First-principles data

When the gas-phase reaction AsEtCl2 → AsCl2 + Et is calculated with PBE0-D3(BJ), the initial-state As-C bond length for the ligand that is lost is 1.962 Å, the total Mayer-Wiberg bond order to the leaving ligand is 0.95, the relaxed force constant of the dissociating bond is 227 N/m, the Bader fragment charge of the leaving ligand before dissociation is -0.19 e and the electronic dissociation energy with fragments kept at their geometries in the reactant is 289 kJ/mol.
When the band of the rock of NH2 bonded to Si (the higher in wavenumber of 2 such; one mode per cell) on amorphous Si3N4 with 4.3 NH2/nm² and 4.3 NH/nm² (1.2 nm² surface cell) is calculated with rev-vdW-DF2 (remark: such values missed their lab check in r2SCAN+rVV10; one small patch, and a learned potential made the glass), the harmonic vibrational frequency is 925 cm-1.
We ran rev-vdW-DF2//r2SCAN+rVV10 on AlCl3 on AlN(10-10) with every top Al capped by one NH2 and every top N capped by one H (coverage 1.08 × 10¹⁴ cm⁻², molecular state) (remark: not checked against measurements; counts from the monomer, though the vapour can be largely dimers) and found that its adsorbate binding energy E_b (more negative = stronger binding) is -2.17 eV.
We ran HSE06-D3(BJ)//r2SCAN+rVV10 on an inhibitor layer of butanoic acid (bound by nPrCOOH + OH* → C4H7O2* + H2O) on amorphous SiO2 with 4.1 OH per nm² (1.45 nm² cell) (remark: r2SCAN+rVV10 missed its lab check on layers' densities and losses; one patch of a glass that a learned potential made; the slab has a lower form) and found that its areal density at saturation (limit: no sites left, or further molecules bound more than 0.7 eV less strongly than the first) is 3.4 molecules per nm².
When a surface Ru atom (bonded to 9 Ru, and to O of the adsorbate; 1.2 Å below the adsorbate-free surface's top heavy atom) beside intact adsorbed H2O on Ru(0001), with a quarter layer of O in hcp hollows (2×2) (coverage 0.99 per nm²) is calculated with PBEsol ΔSCF on r2SCAN+rVV10 geometries, the binding energy E_b of the ruthenium 3d5/2 level with respect to the Fermi energy after calibration to one experimental line is 279.75 eV and the XPS chemical shift of Ru 3d5/2 from the substrate component is -0.25 eV.
We ran PBE0-D3(BJ) on the gas-phase reaction SiH2Me2 + NH3 → SiHMe2(NH2) + H2 and found that its reaction enthalpy change, ΔH_rxn (298 K) is -38.0 kJ/mol and its reaction entropy at 298 K and 1 bar is -21 J/(mol K).
We ran LAK on r2SCAN geometries on an O vacancy (charge +1; the missing O was bonded to 2 Ga and 1 Zn; nearest metals Ga at 1.8 Å, Zn at 2.1 Å, Ga at 2.6 Å, Zn at 3.2 Å and Ga at 3.5 Å) in a-GaZnO (Ga:Zn = 1:1) (remark: not checked against measurements; a learned potential made the glass; this form is never the stable one in HSE06) and found that its root-mean-square width of the entire electron spin resonance spectrum arising from indium, gallium and hydrogen hyperfine interactions is 93.4 mT, its overall ESR hyperfine broadening from In, Ga and H nuclei (standard deviation σ, single dominant nucleus excluded) is 3.9 mT and its effective fraction of the ~160-atom cell over which the spin is delocalised (participation ratio) is 0.035.
We ran DD-RSH-CAM on a Mo interstitial (Mo_i) in zinc-blende AlAs and found that its nearest-neighbour Mo–Al distance, charge state +3 is 2.69 Å, its nearest-neighbour Mo–Al distance, charge state +2 is 2.56 Å, its nearest-neighbour Mo–Al distance, charge state +1 is 2.54 Å and its nearest-neighbour Mo–Al distance, charge state 0 is 2.52 Å.
We ran r2SCAN meta-GGA on the H2 interstitial in amorphous In-Ga oxide with a cation ratio of In:Ga = 3:1 (mean over positions adjacent to cavities, electron chemical potential at the CBM, measured from H2 gas) (remark: a learned potential made the glass; not checked against measurements) and found that its defect formation energy ΔE_f (charge state 0, H2 not dissociated) is 0.24 eV.
We ran BEEF-vdW on rescaled rev-vdW-DF2 geometries on one Mo atom in Pd(100) (substitutional site, top surface layer) (remark: the same calculation in rev-vdW-DF2 missed its lab check on pure metals) and found that its Mo_Pd defect formation energy with chemical potentials from solid Mo and solid Pd is -0.07 eV and its impurity segregation energy, E(this site) − E(same site type 3.9 Å deep) is 1.00 eV.
We ran RPBE ΔSCF on r2SCAN+rVV10 geometries on a C atom (in C6H6N; bonded to H and 2 C, and to Mo of the surface; C-C 1.43 to 1.45 Å, C-surface Mo 2.39 Å) of the adsorbed product of the step aniline → NHPh* + H* (aniline dissociates at a bond to H) on clean Mo(110) (surface coverage 0.89 nm⁻²) (remark: not checked against measurements; the product may have lower forms) and found that its C 1s binding energy plus the adsorbate-free surface's work function, relative to the binding energy of C bonded to H and 2 C in aniline vapor with heavy neighbors 1.39 and 1.40 Å away is -0.81 eV.
When O on N's site next to a vacancy of Si in Si2N2O (Cmc21) (charge -2, spin 1/2, about C1 symmetry, nucleus: Si with 1 O at 1.63 Å and 3 N at 1.66 to 1.73 Å, 1.66 Å from the atom with the most spin) is calculated with r2SCAN on HSE06 geometries (remark: the isotropic part lacks core polarization), the ²⁹Si isotropic hyperfine coupling constant is 26.5 MHz and the b(²⁹Si) (A∥ = a + 2b) is -1.68 MHz.
We ran RPBE ΔSCF on r2SCAN+rVV10 geometries on an O atom (bonded to C, and to 2 Co of the surface) of intact adsorbed acetic acid on clean Co(0001) (surface coverage 1.19 nm⁻²) and found that its binding energy E_b of the oxygen 1s level with respect to the Fermi energy after calibration to one experimental line is 532.62 eV.
When the reaction AlH(CH3)Br* → AlHBr* + CH3* on Al-terminated Al3Ti(110) is calculated with harmonic transition-state theory on r2SCAN+rVV10//rev-vdW-DF2 (remark: the same calculation in rev-vdW-DF2 missed its lab check on barriers; the saddle is mainly another motion than the bond's breaking), the log10 k_fwd (s⁻¹) at 200 °C is 7.1, the log10 k_fwd (s⁻¹) at 300 °C is 8.0, the log10 k_fwd (s⁻¹) at 400 °C is 8.6, the log10 k_b (s⁻¹ per site, unit coverages) at 300 °C is 11.8 and the log10 of the probability of reaction per surface impingement from the gas at 300 °C is 0.0.
When interstitial W in diamond cubic Si (Fd-3m) (neutral, 1e20 defects/cm³) is calculated with PBEsol (partly with r2SCAN force constants) + T-matrix and Boltzmann transport (remark: the same calculation in r2SCAN missed its lab check; from a small supercell, whose images affect the defect strongly), the k_L (T = 200 K) is 53.5 W m-1 K-1, the k_L (T = 400 K) is 33.0 W m-1 K-1 and the k_L (T = 600 K) is 24.8 W m-1 K-1.
When wurtzite GaN with P on 4.17% of the anion sites (stress-free, Ga48P2N46 cell) is calculated with DFT-LDA (remark: not checked against measurements), the lattice parameter a is 3.180 Å and the unit-cell edge c is 5.185 Å.